First-principles data

ordered InP0.375As0.625 in Pm, Pm chemical order, 33% hetero-pairs | LDA (remark: doubtful: it includes the strain energy of another functional's geometry) | formation energy: -0.2 eV atom⁻¹
Nb2TaN3 in P2/m | GGA-PBEsol | formation energy: -1.1 eV atom⁻¹
Cu6PtCo in P-6m2 | PET-OMat-S (machine-learned potential) | formation energy: 0.0 eV atom⁻¹
Ni4Pt2FeTi in Pmmm | PET-OMat-S (machine-learned potential) | formation energy: -0.4 eV atom⁻¹
CdZn2O3 in Imm2 | GGA-PBE | formation energy: -1.3 eV atom⁻¹
cubic ZnS | GGA-PBE (remark: doubtful: it includes the strain energy of another functional's geometry) | formation energy: -0.8 eV atom⁻¹; vs experiment: formation enthalpy -202.9 kJ/mol (sphalerite, 298 K)
B1 ZrC | GGA-PBEsol | formation energy: -0.9 eV atom⁻¹; vs experiment: formation enthalpy -45 kcal/mol (NaCl type)
ScInAl2O6 in R32, R32 order with 100% unlike pairs | r²SCAN (remark: doubtful: it includes the strain energy of another functional's geometry) | formation energy: -3.0 eV atom⁻¹
ordered W0.5Mo0.5Se2 in P-6m2 | GGA-PBE (remark: doubtful: it includes the strain energy of another functional's geometry) | formation energy: -0.6 eV atom⁻¹
MnSiO3 in R-3 | GGA-PBEsol | formation energy: -2.2 eV atom⁻¹; vs experiment: MnSiO3 (rhodonite, P-1): formation enthalpy -1319 kJ/mol (298.15 K)
GeSi2N4 in I-42d | MACE-MPA-0 (machine-learned potential) | formation energy: -0.7 eV atom⁻¹
PbAlAsSe in P4/mmm | r²SCAN | formation energy: -0.2 eV atom⁻¹
α-NaS | PET-OMAD-S (machine-learned potential) | formation energy: -0.8 eV atom⁻¹; vs experiment: formation enthalpy -1.0288 eV/atom (β, single crystal, 298.15 K)
ordered Si0.75Ge0.25O2 in Pmm2 | r²SCAN (remark: doubtful: it includes the strain energy of another functional's geometry) | formation energy: -2.6 eV atom⁻¹
Al6P2AsSb3 in Pmm2 | PBE+D4 | formation energy: -0.3 eV atom⁻¹
PbCdCu2O4 in P4mm | GGA-PBEsol (remark: doubtful: it includes the strain energy of another functional's geometry) | formation energy: -0.6 eV atom⁻¹
Hf3Ti2Zr2Si5 in C2 | PET-OMat-S (machine-learned potential) | formation energy: -0.4 eV atom⁻¹
Sn3S2Se4 in C2/m | r²SCAN+D3(BJ)-ATM | formation energy: -0.5 eV atom⁻¹
B3Al2NP4 in Cm | PET-OMAD-S (machine-learned potential) | formation energy: -0.2 eV atom⁻¹
AgNaCl2 in R3m | WC | formation energy: -1.1 eV atom⁻¹
AlFeLa2O6 in Fm-3m | SCAN (remark: doubtful: it includes the strain energy of another functional's geometry) | formation energy: -3.2 eV atom⁻¹
ScLaSi2O7 in C2 | MACE-MPA-0+D3(BJ) (machine-learned potential) | formation energy: -3.4 eV atom⁻¹
TiSiO4 in Pnc2 | GGA-PBE | formation energy: -2.8 eV atom⁻¹
ScGaIn2Sb4 in P3m1 | MACE-MPA-0+D3(BJ) (machine-learned potential) | formation energy: -0.1 eV atom⁻¹
ordered Sr0.5Ca0.5RuO3 in P4/mmm | vdW-DF-cx (remark: doubtful) | formation energy: -2.0 eV atom⁻¹
SnInAuPd3 in P3m1 | GGA-PBE | formation energy: -0.4 eV atom⁻¹
Na2Mn2AsSb in P4mm | PET-OMat-S (machine-learned potential) (remark: doubtful: it relaxed to a cell whose proportions differ from the given one's by over 8%) | formation energy: -0.2 eV atom⁻¹
HfTi3S8 in Cm | SevenNet-l3i5 (machine-learned potential) | formation energy: -1.2 eV atom⁻¹
ordered Ge0.9Si0.1 in Imm2 | GGA-PBEsol | formation energy: 0.0 eV atom⁻¹
SnInNi2 in Fm-3m | MACE-MPA-0 (machine-learned potential) | formation energy: 0.0 eV atom⁻¹
chalcopyrite ZnGeAs2 in I-42d | PET-OMAD-S (machine-learned potential) | formation energy: -0.1 eV atom⁻¹; vs experiment: formation enthalpy -73.2 kJ/mol
AlNbTiC in P-6m2, P-6m2 chemical order, 0% hetero-pairs | optB88-vdW | formation energy: -0.7 eV atom⁻¹